Calculated properties

Compound	Space group	Functional	Result
Mg₅GaSn	#123	RPBE	adsorption energy of H by RPBE -0.10 eV
Ca₂MoO₅	#5	G0W0 with the Bethe-Salpeter equation (from r²SCAN)	calculated optical gap by G0W0 and the Bethe-Salpeter equation 3.44 eV; energy of the lowest direct exciton by G0W0 and the Bethe-Salpeter equation 3.44 eV; calculated binding energy of the exciton that the optical gap counts 1.80 eV
Rh₂MnSb	#139	r²SCAN	volume 15.3 Å³ per atom
Sr₅Ti₂N₆	#15	r²SCAN	formation energy -1.27 eV per atom